crystal & space group & case & method & calculated band gap [eV] \\
\hline
YNiCuZn & R3m, rhombohedral & (11-20) surface plane, 8.3 Å film & LDA & 0.0 \\